| Compound | Space group | System | Method | Remark | Result |
|---|---|---|---|---|---|
| GaScCuO4 | P2/m, #10 | - | r2SCAN, with faces that a learned potential relaxed and DFT didn't | - | nanoparticle formation energy ΔEf at a size of 5 nm, using slab models relaxed only with a machine-learned interatomic potential -2.179 eV atom⁻¹ |
| Al4Ba3O9 | P6322, #182 | - | hybrid DFT (HSE06) | - | formation energy per atom -3.10 eV atom⁻¹ |
| Ga5V4O16(PO4)·H2O | P1, #1 | - | HSEsol | - | total magnetic moment per atom 0.00 μB/atom |
| CaSrBN2F | R3m, #160 | - | hybrid DFT (HSE06) | - | calculated smallest direct gap 4.00 eV |
| CrAl2C2 | C2 | (111) surface | DFT (r2SCAN) | - | surface formation energy 1.39 J m-2 |
| orthorhombic gadolinium molybdate | - | - | DFT (r2SCAN) | the magnetic order is undecided | maximum local magnetic moment 6.86 Bohr magnetons; magnetization 0.00 T; energy gain of the FM state over the most stable alternative spin configuration 0.0 meV per magnetic atom |
| La2Mn3O9 | C2/m | - | DFT (r2SCAN) | - | shear modulus μ 116 GPa; Young modulus 291 GPa |
| Hg4Pt3Pd | P4/mmm, #123 | (1 0 0) face | DFT-PBEsol | - | surface formation energy 1.12 J m-2 |
| Pt3NiCo2 | C2/m, #12 | - | DFT (r2SCAN) | - | maximum local magnetic moment 2.19 Bohr magnetons; magnetization 0.88 T; Fermi-level spin polarization magnitude 50 %; energy gain of the FM state over the most stable alternative spin configuration 18.9 meV per magnetic atom |
| TiCuLaBaO6 | P4/mmm, #123 | - | DFT (r2SCAN) | - | formation energy per atom -2.82 eV atom⁻¹ |
| LiGaSe2 (LGSe) | P3m1, #156 | (0001) face | r2SCAN+rVV10 | may be polar | surface formation energy 0.24 J m-2 |
| SnHfLu2S6 | Pmc21, #26 | - | r2SCAN+rVV10 | - | density ρ 6.11 g/cm³; formation energy ΔEcp relative to the most competing phases 105 meV atom⁻¹; atomization energy per atom 5.49 eV atom⁻¹ |